We ran rev-vdW-DF2 on NH2 adsorbed on Rh(111) with an N precoverage of 6.0 nm⁻² (simulation cell of 1.01 nm² in the surface plane) (remark: the layer has a lower arrangement that the search missed) and found that its shortest bond from adsorbate N to surface Rh is 2.04 Å and its N-H bond length within the adsorbate is 1.02 Å.